Simulation summary

compound  space group  system  theory  remark  result
H-covered Si(001)-2×1  -  band of the scissor of BH2 bonded to two Ge (one mode per cell) at the reacting site after the step BH3(g) + H* → BH2* + H2(g) (at a surface Ge atom next to Ge), 2.4 nm² cell  rev-vdW-DF2  the product may have lower forms  harmonic vibrational frequency 1056 cm-1
α-quartz SiO2  P3_221  C–S complex (C_Si–S_O), charge +1, C1 symmetry, local vibrational mode: the highest of 2, mainly a stretch of O-C  HSE06 at r2SCAN's lattice  its lab check passed, but had no case like this  harmonic frequency 1559 cm-1